First-principles data

NaTl2PaS4 (P2/m) was studied in r2SCAN+rVV10, where its distance to the next valence band equals 0.71 eV. C₁₂H₁₈Br₄ (Cc) was studied in r2SCAN+rVV10, where its distance to the next valence band equals 0.00 eV. NaLiB₄O₇ (Fdd2) was studied in DFT-r2SCAN, where its distance to the next valence band equals 0.00 eV. FrGaO2 (Ima2) was studied in DFT-r2SCAN, where its distance to the next valence band equals 0.00 eV. Within DFT-r2SCAN, Ag₂BeGeS₄ (I-4) is found to have a distance to the next valence band of 0.25 eV. Within r2SCAN+rVV10, Cs₃AgHg₂Cl₈ (P-3m1) is found to have a distance to the next valence band of 0.00 eV. Within r2SCAN+rVV10, Sn3(P2O7)2 (P-1) is found to have a distance to the next valence band of 0.42 eV. Within DFT-r2SCAN, Mg(BH₄)₂ (F222) is found to have a distance to the next valence band of 0.16 eV. Ba3GeO5 (R3m) was studied in DFT-r2SCAN, where its distance to the next valence band equals 0.03 eV. Within r2SCAN+U, Li₅CoF₈ (Cmmm) is found to have a distance to the next valence band of 0.02 eV. Rb₂LiAsO₄ (Cmc2₁) was studied in DFT-r2SCAN, where its distance to the next valence band equals 0.00 eV. Within DFT-r2SCAN, KVO₂(SeO₄)·H₂O (P2₁/c) is found to have a distance to the next valence band of 0.00 eV. Within r2SCAN+rVV10, C₂₀H₂₀Cl₂N₂O₄ (P-1) is found to have a distance to the next valence band of 0.65 eV. Within DFT-r2SCAN, La₂Pt₂O₇ (Fd-3m) is found to have a distance to the next valence band of 0.00 eV. In₂O(PO₄) (P-1) was studied in DFT-r2SCAN, where its distance to the next valence band equals 0.78 eV. Sr₃OSe₂ (C2/c) was studied in r2SCAN+rVV10, where its distance to the next valence band equals 0.00 eV. Sr₂TmBiO₆ (R-3) was studied in DFT-r2SCAN, where its distance to the next valence band equals 0.03 eV. NaPbAs (P6₃mc) was studied in r2SCAN+rVV10, where its distance to the next valence band equals 0.82 eV. Rb4K3AgF8 (R-3m) was studied in DFT-r2SCAN, where its distance to the next valence band equals 0.00 eV. PaOSI (R3m) was studied in r2SCAN+rVV10, where its distance to the next valence band equals 0.00 eV. Within r2SCAN+U, Cs(UO₂)₂(C₂O₄)₂(OH)·H₂O (P2₁/m) is found to have a distance to the next valence band of 0.00 eV. K₂TiTeO₆ (R3) was studied in DFT-r2SCAN, where its distance to the next valence band equals 0.05 eV. Tl₄Mo₅O₁₇ (P-1) was studied in DFT-r2SCAN, where its distance to the next valence band equals 0.11 eV. Within r2SCAN+rVV10, Na₃TlIn₂Br₆ (C2/m) is found to have a distance to the next valence band of 0.15 eV. ZnInAlTe₂Se₂ (P1) was studied in r2SCAN+rVV10, where its distance to the next valence band equals 0.19 eV. Within DFT-r2SCAN, BaRh₂Ge₄S₆ (Pbca) is found to have a distance to the next valence band of 0.00 eV. NaNbS₆ (Cc) was studied in DFT-r2SCAN, where its distance to the next valence band equals 0.04 eV. SrAlON (Pca2₁) was studied in DFT-r2SCAN, where its distance to the next valence band equals 0.00 eV. Within r2SCAN+rVV10, RbAuPSeS₂ (C2/m) is found to have a distance to the next valence band of 0.12 eV. Within r2SCAN+rVV10, C2H6N3O4PS (Cc) is found to have a distance to the next valence band of 0.00 eV. NaNb3O8 (Pmmn) was studied in DFT-r2SCAN, where its distance to the next valence band equals 0.00 eV. SrZrTeO₆ (P312) was studied in DFT-r2SCAN, where its distance to the next valence band equals 0.10 eV.